unsupported 6-cation-layer HfO2 (101) slab cleaved from the tetragonal P42/nmc phase, indexed on a 3.6 × 3.6 × 5.2 Å cell, bare, doped with 1 Ba for Hf and 1 O vacancy per 45 Å² cell, dopants in the second cation layer | r²SCAN on r²SCAN+rVV10 geometries (remark: the same calculation in r2SCAN+rVV10 missed its lab check; the doped film is only metastable; includes the doped film's leaving its phase with the dopants in the middle) | E_seg(Ba) from mid-film, negative when favorable: 0.190 eV per Ba